Calculated properties

Task: estimate the r2SCAN result for a Zn atom (neighbours O at 1.96, 1.96 and 2.15 Å; H at 1.73 Å; nearest metal Zn at 2.63 Å; 1.73 Å from the defect) at an O vacancy holding one H (charge +1; as H on metal; the missing O was bonded to 2 In and 1 Ga; nearest metals Ga at 1.9 Å, In at 2.4 Å, In at 2.9 Å, Zn at 3.3 Å and Zn at 4.0 Å) in amorphous InGaZnO4 of low density (4.75 g/cm³) (remark: not checked against measurements; a learned potential made the glass; without the cell's charged background, about 0.2 eV higher per unit of positive charge; with the core hole its sign may differ).
Answer: initial-state chemical shift of the Zn 1s binding energy from its mean in the defect-free film 0.76 eV and initial-state contribution to the Zn 1s binding energy shift, referenced to the same atom with no defect present 0.23 eV